Task: estimate the LDA result for Mo4WAl (space group C2/m) (-1% biaxial strain in the (001) plane).
Answer: calculated band gap 0.00 eV

Q: What does HSE06+D3(BJ) give for HfZrSnSe6 (space group R-3)?
A: The calculated minimum direct band gap is 1.095 eV.